Computed values

## KLi2YCl6 (space group R3)
r²SCAN+rVV10 results
atomic volume: 24.0 Å^3/atom